1. regular Si-Si bond site with chlorine added near the interface between SiO2 and a (001)-oriented Si substrate (model 3), 1.6 Å from interface 1 on the Si side: r²SCAN (remark: one site in one model; the passivant doesn't stay bonded at the defect; the defect moves or rebonds away from this site; not checked against measurements) Cl binding energy at fixed charge state q = +1 (free-atom reference, positive = bound) 2.86 eV